Fe₂ErSi₂ (space group I4/mmm), neutral missing Fe atom, under iron-rich conditions
functional: r²SCAN
formation energy E_f: 1.75 eV

WSc₂O₆ (space group P4₂/mnm), neutral missing O atom, under oxygen-rich conditions
functional: r²SCAN
formation energy E_f: 6.03 eV

Y11Pd4Cd9 (space group Cmmm), neutral Cd vacancy, Cd-rich
functional: r²SCAN
formation energy E_f: 1.74 eV

Cu2ZnSnTe2S2 (space group C2), neutral S vacancy, S-rich
functional: r2SCAN+rVV10
formation energy E_f: 2.21 eV

ordered Hf₀.₅Zr₀.₅O₂ (space group P2₁), neutral missing O atom, under oxygen-rich conditions
functional: r²SCAN
formation energy E_f: 6.37 eV

Au2HfAl (space group Fm-3m), neutral Al vacancy, Al-rich
functional: r²SCAN
formation energy E_f: 1.21 eV

PbCaTe₂ (space group R3̄m), neutral missing Te atom, under tellurium-rich conditions
functional: r2SCAN+rVV10
formation energy E_f: 3.16 eV

Hf3PtN (space group Cmcm), neutral N vacancy, N-rich
functional: r²SCAN
formation energy E_f: 4.48 eV

AlMnSiO₅ (space group Pnnm), neutral missing O atom, under oxygen-rich conditions
functional: r²SCAN
formation energy E_f: 4.15 eV

GaPt₄Fe₃ (space group P4/mmm), neutral missing Fe atom, under iron-rich conditions
functional: r²SCAN
formation energy E_f: 0.17 eV

InZnAgTe₃ (space group Cm), neutral missing Te atom, under tellurium-rich conditions
functional: r2SCAN+rVV10
formation energy E_f: 1.77 eV

CaPtSb (space group Pnma), neutral Sb vacancy, Sb-rich
functional: r²SCAN
formation energy E_f: 2.61 eV